We ran DFT-LDA on KSn$_{2}$Cl$_{5}$ in I4/mcm and found that its harmonic mean of the directional hole effective masses is 1.125 mₑ.
We ran GGA-PBEsol on ordered Sn$_{0.5}$Ge$_{2.5}$N$_{4}$ in Pm ((001)-plane biaxial strain: +2.4%, cell clamped out of plane) (remark: doubtful) and found that its harmonic mean of the directional hole effective masses is 1.886 mₑ.
We ran revTPSS on Na$_{2}$TaNbO$_{6}$ in Fm$\bar{3}$m (remark: doubtful) and found that its harmonic mean of the directional hole effective masses is 1.593 mₑ.
When ordered Sn$_{0.125}$Ge$_{0.875}$Se in Cm ((001)-plane biaxial strain: +2.4%, cell clamped out of plane) is calculated with rVV10, the harmonic mean of the directional hole effective masses is 0.561 mₑ, the E$_{strained}$ − E$_{unstrained}$ is 7.535 meV/atom and the mean biaxial stress (tension positive) is 1.846 GPa.
We ran GGA-PBEsol on LaAlO3 in I4/mcm (+3% shear strain between [110] and [001]) (remark: doubtful) and found that its harmonic mean of the directional hole effective masses is 0.999 mₑ.
We ran GGA-PBEsol on RbLiNb$_{2}$O$_{6}$ in R32 and found that its harmonic mean of the directional hole effective masses is 1.894 mₑ.
When CuGaI$_{4}$ in I$\bar{4}$ ((001) biaxial strain, ε = +2.25%) is calculated with GGA-PBE (remark: doubtful), the harmonic mean of the directional hole effective masses is 1.643 mₑ.
When Na$_{2}$SrSiS$_{4}$ in P$\bar{4}$2$_{1}$m is calculated with GGA-PBEsol (remark: doubtful), the harmonic mean of the directional hole effective masses is 4.744 mₑ.
We ran revPBE+D3(BJ) on InGaSn$_{2}$O$_{6}$ in R3 and found that its harmonic mean of the directional hole effective masses is 1.968 mₑ.
We ran GGA-PBEsol on InGa3AlP5 in R3m (+2.25% biaxial strain in the (0001) plane, other dimensions held) and found that its harmonic mean of the directional hole effective masses is 0.231 mₑ, its E$_{strained}$ − E$_{unstrained}$ is 12.49 meV/atom and its mean biaxial stress (tension positive) is 3.992 GPa.
When Na$_{3}$H$_{6}$TaO$_{7}$ in R3 is calculated with DFT-LDA (remark: doubtful), the harmonic mean of the directional hole effective masses is 4.746 mₑ.
We ran GGA-PBEsol on ordered KBr$_{0.5}$I$_{0.5}$ in P4/mmm and found that its harmonic mean of the directional hole effective masses is 1.043 mₑ, its G$_{H}$ is 6.91 GPa, its modulus of elasticity (Hill average) is 17.69 GPa, its elastic stiffness constant C$_{11}$ is 22.36 GPa and its elastic stiffness constant C$_{12}$ is 13.95 GPa.
We ran GGA-PBEsol on a two-dimensional structure of In$_{4}$Ga$_{2}$Se$_{5}$S (biaxial in-plane strain ε = -0.75%) and found that its harmonic mean of the directional hole effective masses is 2.711 mₑ, its E$_{strained}$ − E$_{unstrained}$ is 1.021 meV/atom and its average in-plane stress (tensile positive) is -0.607 N/m.
When Al4Sb3P in P-43m (+3% uniaxial strain along [111], other dimensions held) is calculated with PBE+D3, the harmonic mean of the directional hole effective masses is 0.185 mₑ, the E$_{strained}$ − E$_{unstrained}$ is 7.826 meV/atom and the uniaxial normal stress (compression negative) is 3.288 GPa.
When B6N5As in Cm is calculated with SCAN, the harmonic mean of the directional hole effective masses is 0.302 mₑ.
When GaAlN2 in P-6m2 is calculated with GGA-PBEsol, the harmonic mean of the directional hole effective masses is 0.450 mₑ.
We ran GGA-PBE on ordered Ge$_{0.3125}$Si$_{0.6875}$ in Pm ((001) biaxial strain, ε = +1%) and found that its harmonic mean of the directional hole effective masses is 0.158 mₑ, its E$_{strained}$ − E$_{unstrained}$ is 2.599 meV/atom and its mean biaxial stress (tension positive) is 1.893 GPa.
When ilmenite CdTiO$_{3}$ in R$\bar{3}$ is calculated with DFT-LDA (remark: doubtful), the harmonic mean of the directional hole effective masses is 1.378 mₑ.
When ScGa2AlO6 in R3 is calculated with GGA-PBE (remark: doubtful), the harmonic mean of the directional hole effective masses is 2.226 mₑ.
When GeSi3O8 in C2/m is calculated with LDA (VWN), the harmonic mean of the directional hole effective masses is 1.193 mₑ.
When Cu$_{2}$Cd$_{3}$Sn$_{3}$O$_{8}$ in C2 is calculated with PBE+D3, the harmonic mean of the directional hole effective masses is 1.136 mₑ.
When Cs$_{2}$YAgF$_{6}$ in Fm$\bar{3}$m ((110) biaxial strain, ε = +1.5%) is calculated with AM05 (remark: doubtful), the harmonic mean of the directional hole effective masses is 2.384 mₑ.
When α-Si$_{3}$N$_{4}$ ((11$\bar{2}$0) biaxial strain, ε = +0.8%) is calculated with GGA-PBE (remark: doubtful), the harmonic mean of the directional hole effective masses is 1.465 mₑ.
When BaCaAsI in Pmm2 (with the lattice vectors of BaCaPI) is calculated with GGA-PBE (remark: doubtful), the harmonic mean of the directional hole effective masses is 1.069 mₑ.
We ran rSCAN on wolframite-type ScNbO$_{4}$ in P2/c (remark: doubtful) and found that its harmonic mean of the directional hole effective masses is 3.044 mₑ.
When GeTiO4 in P312 (+1% biaxial strain in the (0001) plane, other dimensions held) is calculated with AM05 (remark: doubtful), the harmonic mean of the directional hole effective masses is 2.386 mₑ.
When Cs$_{2}$Sn$_{2}$Cl$_{3}$Br$_{3}$ in P4mm is calculated with GGA-PBEsol, the harmonic mean of the directional hole effective masses is 0.148 mₑ.
We ran rev-vdW-DF2 on Cd$_{2}$Ga$_{2}$O$_{5}$ in P$\bar{3}$m1 and found that its harmonic mean of the directional hole effective masses is 1.826 mₑ.
We ran DFT-LDA on PbHg$_{4}$S$_{5}$ in Imm2 ((100) biaxial strain, ε = +1%) and found that its harmonic mean of the directional hole effective masses is 2.094 mₑ.
When Pb2SSe in P3m1 is calculated with PBEsol+U, the harmonic mean of the directional hole effective masses is 0.239 mₑ.
When Ge$_{6}$S$_{3}$SeTe$_{2}$ in C2/m is calculated with r²SCAN (remark: doubtful: the gap is so narrow that the bands may be inverted), the harmonic mean of the directional hole effective masses is 0.044 mₑ.
We ran GGA-PBE on ordered Ga$_{0.75}$Al$_{0.25}$As in Amm2 (at a pressure of 6 GPa) and found that its harmonic mean of the directional hole effective masses is 0.139 mₑ.